Calculated properties

* monoclinic HfO2, Cu in an interstitial position (Cu_i), charge +2, spin 1/2, about Ci symmetry, nucleus: O with 1 Cu at 1.90 Å and 3 Hf at 2.14 to 2.20 Å, 1.9 Å from the atom with the most spin, mean of 2 alike: HSE isotropic part of the ¹⁷O hyperfine tensor -32.4 MHz, A_dip(¹⁷O) (A∥ = A_iso + 2A_dip) -16.6 MHz, ¹⁷O CQ -3.29 MHz, quadrupole asymmetry parameter 0.48, net unpaired spin inside the atomic Voronoi polyhedron 0.090 electrons, integrated s spin density inside the atomic PAW sphere 0.004 electrons